Simulation summary

half-Heusler SnPtTi, platinum interstitial; r2SCAN, against HSE06's band edges; donor CTL below the CB minimum 0.68 eV; ionisation energy of the defect's deepest level with respect to the closer band edge 0.63 eV